Simulation summary

- monoclinic ZrO2 (space group P21/c), Cl on O's site next to interstitial O, charge -2, spin 1/2, on the O site with 3 Zr at a mean 2.09 Å, about C1 symmetry, nucleus: Zr with 7 O at 2.05 to 2.28 Å, 5.63 Å from the atom with the most spin: DD-PBE0 on HSE06 geometries (remark: not checked against measurements) C_Q(⁹¹Zr) -24.3 MHz
- HfZrO4 (space group Pc), Si on Hf's site next to W on Hf's site, polar orthorhombic phase, Hf and Zr in alternate (001) planes, charge -1, spin 3/2, about C1 symmetry, nucleus: Zr with 7 O at 2.06 to 2.30 Å, 3.34 Å from the atom with the most spin: DD-PBE0 on HSE06 geometries (remark: not checked against measurements) C_Q(⁹¹Zr) 29.3 MHz
- o-hafnium(IV) oxide (space group Pca2_1), C replacing O next to Zr replacing Hf, charge +1, spin 1/2, on the O site with 4 Hf at a mean 2.18 Å, about C1 symmetry, nucleus: Zr with 7 O at 1.97 to 2.80 Å and 1 C at 2.25 Å, part of the defect, 2.25 Å from the atom with the most spin: HSE06 (remark: the electron may be partly the host's own) C_Q(⁹¹Zr) 49.6 MHz, electric field gradient asymmetry parameter 0.58, Voronoi spin population of the atom 0.001 electrons, s contribution to the site's PAW-sphere spin magnetisation -0.001 electrons, atomic d spin population ρ_d (PAW sphere) -0.001 electrons
- ZrSiO4 (space group I41/amd), vacancy of O next to a vacancy of O, charge -3, spin 1/2, about C1 symmetry, nucleus: Zr with 6 O at 2.13 to 2.72 Å and 1 Zr at 3.09 Å, 3.09 Å from the atom with the most spin: r²SCAN on HSE06 geometries (remark: not checked against measurements) C_Q(⁹¹Zr) -38.8 MHz
- hexagonal lanthanum sesquioxide, F replacing O next to Zr replacing La, charge +1, spin 1/2, on the O site with 6 La at a mean 2.73 Å, about C1 symmetry, nucleus: Zr with 5 O at 2.06 to 2.16 Å, part of the defect and with the most spin: r²SCAN on HSE06 geometries (remark: not checked against measurements) C_Q(⁹¹Zr) -69.1 MHz